Computed values

The etch step (*O)2SiF2 + HF(g) + NH3(g) → (*O)SiF3 + *OH + NH3(g) (HF breaking the Si-O back bond, with NH3 as the proton's relay) on amorphous SiO2 with 4.1 F per nm² (at the Si that starts bonded to F at 1.56, F at 1.58, O at 1.60 and O at 1.61 Å, whose 1.61 Å bond breaks, 1.45 nm² cell) was studied in HSE06-D3(BJ)//r²SCAN+rVV10 (remark: one edge is a state of the slab's back; one patch of a glass that a learned potential made; one site of one small amorphous model; the surface is metastable, as it has a lower form), where its calculated gap of the thin slab with its surface states (before the step) equals 7.63 eV, its highest occupied level of the slab (before the step, relative to vacuum) equals -9.82 eV, its lowest unoccupied level of the slab (before the step, relative to vacuum) equals -2.19 eV, its calculated gap of the thin slab with its surface states (after the step, with any gaseous product gone) equals 7.63 eV, its highest occupied level of the slab (after the step, with any gaseous product gone, relative to vacuum) equals -9.73 eV and its lowest unoccupied level of the slab (after the step, with any gaseous product gone, relative to vacuum) equals -2.09 eV. The reaction H(g) + NH2* → NH* + H2(g) (abstraction by a radical) at a surface C atom on otherwise H-covered 4H-SiC(000-1) (a neighbouring C bears H, 0.98 nm² cell) was studied in HSE06-D3(BJ)//r²SCAN+rVV10 (remark: its k-points omit Γ, so the gap may be too wide), where its calculated gap of the thin slab with its surface states (before the step) equals 3.78 eV, its highest occupied level of the slab (before the step, relative to vacuum) equals -4.68 eV, its lowest unoccupied level of the slab (before the step, relative to vacuum) equals -0.90 eV, its calculated gap of the thin slab with its surface states (after the step, with any gaseous product gone) equals 2.60 eV, its highest occupied level of the slab (after the step, with any gaseous product gone, relative to vacuum) equals -4.97 eV and its lowest unoccupied level of the slab (after the step, with any gaseous product gone, relative to vacuum) equals -2.36 eV. Within r²SCAN+rVV10, the etch step (*N)SiF3 + H2O(g) → *NH + SiF3(OH)(g) (H2O breaking the last Si-N back bond; once the site has reacted with 2 HF; the site also has a dative bond to *NH2) on amorphous Si3N4 with 4.3 NH2 and 4.3 NH per nm² (at the Si that starts bonded to F at 1.61, F at 1.61, F at 1.63, N at 1.73 and N at 2.15 Å, whose 1.73 Å bond breaks, 1.16 nm² cell) (remark: one patch of a glass that a learned potential made; one site of one small amorphous model; the surface is metastable, as it has a lower form) is found to have a calculated gap of the thin slab with its surface states (before the step) of 3.96 eV and a calculated gap of the thin slab with its surface states (at the transition state) of 3.93 eV. Within HSE06-D3(BJ)//r²SCAN+rVV10, the reaction Sb (adatom) + Si (top layer) → Sb (top layer) + Si (adatom) (incorporation of an adatom) on clean Si(001)-2×1, strained by +3.0% in its plane (2.51 nm² cell) (remark: a bare dimer is flat rather than buckled in some state; its k-points omit Γ, so the gap may be too wide; on this stretched face a flat dimer may be lower) is found to have a calculated gap of the thin slab with its surface states (with Sb as an adatom) of 0.61 eV, a highest occupied level of the slab (with Sb as an adatom, relative to vacuum) of -5.10 eV, a lowest unoccupied level of the slab (with Sb as an adatom, relative to vacuum) of -4.49 eV, a calculated gap of the thin slab with its surface states (with Sb in the top layer, and the Si atom that it displaced as an adatom nearby) of 0.69 eV, a highest occupied level of the slab (with Sb in the top layer, and the Si atom that it displaced as an adatom nearby, relative to vacuum) of -5.13 eV and a lowest unoccupied level of the slab (with Sb in the top layer, and the Si atom that it displaced as an adatom nearby, relative to vacuum) of -4.44 eV. Within HSE06-D3(BJ)//r²SCAN+rVV10, the etch step (*Si)3Si• + CF3I(g) → (*Si)3SiI + CF3(g) (the dangling bond taking I from CF3I) on Si(111), with one H on each top Si atom (1.15 nm² cell) (remark: its k-points omit Γ, so the gap may be too wide) is found to have a calculated gap of the thin slab with its surface states (before the step) of 1.49 eV, a highest occupied level of the slab (before the step, relative to vacuum) of -5.30 eV, a lowest unoccupied level of the slab (before the step, relative to vacuum) of -3.80 eV, a calculated gap of the thin slab with its surface states (at the transition state) of 1.03 eV, a calculated gap of the thin slab with its surface states (after the step, with any gaseous product gone) of 1.85 eV and a highest occupied level of the slab (after the step, with any gaseous product gone, relative to vacuum) of -5.46 eV. Within HSE06-D3(BJ)//r²SCAN+rVV10, the etch step (*Ge)(*GeH)(*Si)Si(OH) + HF(g) → (*Ge)(*GeH)SiF(OH) + *SiH (HF breaking the Si-Si back bond) on dimer-reconstructed (100) face of Si0.5Ge0.5 with OH bound to each dimer's silicon atom and H to its germanium partner, alternating sides along the row (at the Si that starts bonded to O at 1.66, Si at 2.36, Ge at 2.40 and Ge at 2.47 Å, whose 2.36 Å bond breaks, 1.22 nm² cell) (remark: its k-points omit Γ, so the gap may be too wide; one random arrangement of the alloy) is found to have a calculated gap of the thin slab with its surface states (before the step) of 1.89 eV, a highest occupied level of the slab (before the step, relative to vacuum) of -4.99 eV, a lowest unoccupied level of the slab (before the step, relative to vacuum) of -3.10 eV, a calculated gap of the thin slab with its surface states (at the transition state) of 1.97 eV and a calculated gap of the thin slab with its surface states (with the products adsorbed) of 2.07 eV. Within HSE06-D3(BJ)//r²SCAN+rVV10, a neutral N atom on Si's site in hydrogen-covered (0001) surface of 4H-SiC (0.98 nm² cell) (remark: includes a rearrangement of the surface; its k-points omit Γ, so the gap may be too wide; the dopant has lost some of that site's bonds) is found to have a calculated gap of the thin slab with its surface states (with N in the fifth atomic layer) of 1.82 eV, a highest occupied level of the slab (with N in the fifth atomic layer, relative to vacuum) of -5.55 eV and a lowest unoccupied level of the slab (with N in the fifth atomic layer, relative to vacuum) of -3.73 eV. Within HSE06-D3(BJ)//r²SCAN+rVV10, a neutral O atom on C's site in hydrogen-covered (0001) surface of 4H-SiC (0.98 nm² cell) (remark: includes a rearrangement of the surface; its k-points omit Γ, so the gap may be too wide) is found to have a calculated gap of the thin slab with its surface states (with O in the second atomic layer) of 1.81 eV, a highest occupied level of the slab (with O in the second atomic layer, relative to vacuum) of -4.91 eV, a lowest unoccupied level of the slab (with O in the second atomic layer, relative to vacuum) of -3.10 eV, a calculated gap of the thin slab with its surface states (with O in the fourth atomic layer) of 2.08 eV, a highest occupied level of the slab (with O in the fourth atomic layer, relative to vacuum) of -5.17 eV and a lowest unoccupied level of the slab (with O in the fourth atomic layer, relative to vacuum) of -3.09 eV. The etch step HF(g) → F (on 1 In) + H (on 1 As) (HF splitting its H-F bond, starting over In and As) on bare In0.5Ga0.5As(110) (1.46 nm² cell) was studied in HSE06-D3(BJ)//r²SCAN+rVV10 (remark: its k-points omit Γ, so the gap may be too wide; the alloy is an ordered stand-in), where its calculated gap of the thin slab with its surface states (before the step) equals 1.97 eV, its highest occupied level of the slab (before the step, relative to vacuum) equals -5.54 eV, its lowest unoccupied level of the slab (before the step, relative to vacuum) equals -3.57 eV, its calculated gap of the thin slab with its surface states (at the transition state) equals 2.00 eV and its calculated gap of the thin slab with its surface states (with the products adsorbed) equals 2.00 eV. The etch step *ZnF + HCl(g) → *ZnF-Cl + H (on 1 F) (HCl splitting its H-Cl bond) on fluorinated wurtzite ZnO(0001), with 5.6 bridging F per nm² (at a site with one O that starts bonded to Zn at 1.94, Zn at 2.01, Zn at 2.04 and Zn at 2.05 Å, 1.08 nm² cell) was studied in r²SCAN+rVV10 (remark: the polar slab has an unscreened field), where its calculated gap of the thin slab with its surface states (before the step) equals 1.59 eV and its calculated gap of the thin slab with its surface states (with the products adsorbed) equals 1.62 eV. Within HSE06-D3(BJ)//r²SCAN+rVV10, the etch step *Al + *OH + HF(g) + NH3(g) → *Al-F + H2O(g) + NH3(g) (HF turning OH into H2O, with NH3 as the proton's relay) on AlN(0001), with OH on three in four of the top Al atoms and H2O on the rest (1.00 nm² cell) (remark: one edge is a state of the slab's back; the polar slab has an unscreened field; the surface is metastable, as it has a lower form) is found to have a calculated gap of the thin slab with its surface states (before the step) of 4.01 eV, a highest occupied level of the slab (before the step, relative to vacuum) of -7.56 eV and a lowest unoccupied level of the slab (before the step, relative to vacuum) of -3.55 eV. Within HSE06-D3(BJ)//r²SCAN+rVV10, the reaction HfCl4 → HfCl3* + Cl* (dissociative adsorption) on monolayer h-BN (1.35 nm² cell) (remark: the saddle may be that of another motion) is found to have a calculated gap of the thin slab with its surface states (at the transition state) of 3.33 eV.